Calculated properties

Compound	Symmetry	Functional	Energy of mixing from In3GaP4 and In3GaAs4 in the Pmm2 structure [meV/atom]
ordered In<sub>0.75</sub>Ga<sub>0.25</sub>As<sub>0.5</sub>P<sub>0.5</sub>	Pmm2	rev-vdW-DF2	6.266